Formula	Symmetry	Theory	Result
tetragonal Pd2Y2B2CN	P4mm, no. 99	DFT (r2SCAN)	nearest neighbours (B–N) 1.41 Å; nearest neighbours (B–C) 1.47 Å; nearest neighbours (Pd–B) 2.25 Å; nearest neighbours (Y–C) 2.34 Å; nearest neighbours (Y–N) 2.34 Å
monoclinic Sn2MnNa2S6	C2/m, no. 12	DFT (r2SCAN)	nearest neighbours (Sn–S) 2.55 Å; nearest neighbours (Mn–S) 2.58 Å; nearest neighbours (Na–S) 2.87 Å
tetragonal Ni4Fe3V	I4/mmm, no. 139	DFT (r2SCAN)	nearest neighbours (Fe–Fe) 2.50 Å; nearest neighbours (Ni–Ni) 2.50 Å; nearest neighbours (V–Fe) 2.50 Å
hexagonal Sn2Ni4YLa	P-6m2, no. 187	DFT (r2SCAN)	nearest neighbours (Ni–Sn) 2.57 Å; nearest neighbours (Y–Ni) 2.77 Å; nearest neighbours (La–Ni) 2.98 Å
monoclinic Sn2Zn4La3	C2/m, no. 12	DFT (r2SCAN)	nearest neighbours (Zn–Zn) 2.53 Å; nearest neighbours (Zn–Sn) 2.73 Å; nearest neighbours (La–Zn) 3.17 Å
monoclinic SnLi2Cs2Br6	C2/m, no. 12	r2SCAN+rVV10	nearest neighbours (Li–Br) 2.39 Å; nearest neighbours (Sn–Br) 2.95 Å; nearest neighbours (Cs–Br) 3.62 Å
rhombohedral TiHfCN	R3m, no. 160	DFT (r2SCAN)	nearest neighbours (Ti–C) 2.17 Å; nearest neighbours (Ti–N) 2.21 Å; nearest neighbours (Hf–N) 2.25 Å
monoclinic PtCd2I8	C2/m, no. 12	r2SCAN+rVV10	nearest neighbours (Pt–I) 2.69 Å; nearest neighbours (Cd–I) 2.74 Å
tetragonal AgCuTi	P4/nmm, no. 129	DFT (r2SCAN)	nearest neighbours (Ti–Cu) 2.65 Å; nearest neighbours (Cu–Ag) 2.69 Å
rhombohedral Ir3Sc2Si	R-3m, no. 166	DFT (r2SCAN)	nearest neighbours (Ir–Si) 2.45 Å; nearest neighbours (Sc–Ir) 2.82 Å
Li3Mg2WO6	C2/m	r2SCAN+U	nearest neighbours (W–O) 1.92 Å; nearest neighbours (Mg–O) 2.07 Å; nearest neighbours (Li–O) 2.10 Å
tetragonal PtHgCs2Cl6	I4/mmm, no. 139	r2SCAN+rVV10	nearest neighbours (Pt–Cl) 2.31 Å; nearest neighbours (Hg–Cl) 2.35 Å; nearest neighbours (Cs–Cl) 3.72 Å
tetragonal PtPdSrGe2	P4/nmm, no. 129	DFT (r2SCAN)	nearest neighbours (Pt–Ge) 2.52 Å; nearest neighbours (Pd–Ge) 2.54 Å; nearest neighbours (Sr–Ge) 3.31 Å
CaCu2F6	I4/mmm	DFT (r2SCAN)	nearest neighbours (Cu–F) 1.84 Å; nearest neighbours (Ca–F) 2.45 Å
K2Sc2ZrS6	C2/m	r2SCAN+rVV10	nearest neighbours (Zr–S) 2.57 Å; nearest neighbours (Sc–S) 2.59 Å; nearest neighbours (K–S) 3.14 Å
tetragonal BiSr2Ba2SbO	I4mm, no. 107	r2SCAN+rVV10	nearest neighbours (Sr–O) 2.54 Å; nearest neighbours (Ba–O) 2.87 Å; nearest neighbours (Sr–Sb) 3.47 Å; nearest neighbours (Sr–Bi) 3.52 Å
trigonal ZnPd2Sr6	P-31m, no. 162	DFT (r2SCAN)	nearest neighbours (Sr–Pd) 3.04 Å; nearest neighbours (Sr–Zn) 3.24 Å
rhombohedral Zn2LaCa2Si2	R-3m, no. 166	r2SCAN+rVV10	nearest neighbours (Zn–Si) 2.40 Å; nearest neighbours (Ca–Zn) 3.16 Å; nearest neighbours (La–Si) 3.24 Å
orthorhombic Ga3IrLa4	Pmm2, no. 25	DFT (r2SCAN)	nearest neighbours (Ir–Ga) 2.63 Å; nearest neighbours (Ga–Ga) 2.66 Å; nearest neighbours (La–Ir) 2.95 Å; nearest neighbours (La–Ga) 3.14 Å
Rb2SnIBr5	I4mm	r2SCAN+rVV10	nearest neighbours (Sn–Br) 2.62 Å; nearest neighbours (Sn–I) 2.82 Å; nearest neighbours (Rb–Br) 3.80 Å
orthorhombic AmLaS3	Pnma, no. 62	DFT (r2SCAN)	nearest neighbours (Am–S) 2.81 Å; nearest neighbours (La–S) 2.88 Å
tetragonal Pt5ZrSc4	P4/mmm, no. 123	DFT (r2SCAN)	nearest neighbours (Sc–Pt) 2.83 Å; nearest neighbours (Zr–Pt) 2.89 Å
hexagonal InAuLa	P-62m, no. 189	DFT (r2SCAN)	nearest neighbours (Au–In) 2.88 Å; nearest neighbours (La–Au) 3.19 Å
orthorhombic VIn2LiCl5	Cmc21, no. 36	r2SCAN+U+rVV10	nearest neighbours (Li–Cl) 2.29 Å; nearest neighbours (V–Cl) 2.50 Å; nearest neighbours (In–Cl) 2.96 Å
rhombohedral Nb4AuTe8	R-3m, no. 166	r2SCAN+rVV10	nearest neighbours (Nb–Te) 2.80 Å; nearest neighbours (Au–Te) 2.91 Å
YbNi2F8	C2	r2SCAN+U	nearest neighbours (Ni–F) 1.81 Å; nearest neighbours (Yb–F) 2.09 Å
triclinic C8H14Cl2N10	P-1, no. 2	r2SCAN+rVV10	nearest neighbours (H–N) 1.02 Å; nearest neighbours (C–H) 1.08 Å; nearest neighbours (C–N) 1.32 Å; nearest neighbours (H–Cl) 2.28 Å
Mg2Pd2Ga3	C2/m	DFT (r2SCAN)	nearest neighbours (Pd–Ga) 2.52 Å; nearest neighbours (Mg–Pd) 2.69 Å
tetragonal CuHf3	P4/mmm, no. 123	DFT (r2SCAN)	nearest neighbours (Hf–Cu) 2.82 Å; nearest neighbours (Hf–Hf) 3.12 Å
orthorhombic GaIn5Mg6	Cmmm, no. 65	DFT (r2SCAN)	nearest neighbours (Mg–In) 3.05 Å; nearest neighbours (Mg–Ga) 3.06 Å
Ag2ZnPdF6	P21/c	DFT (r2SCAN)	nearest neighbours (Zn–F) 1.93 Å; nearest neighbours (Pd–F) 1.97 Å; nearest neighbours (Ag–F) 2.33 Å
tetragonal InAu4Mg3	P4/mmm, no. 123	DFT (r2SCAN)	nearest neighbours (Mg–Au) 2.82 Å; nearest neighbours (Au–In) 2.91 Å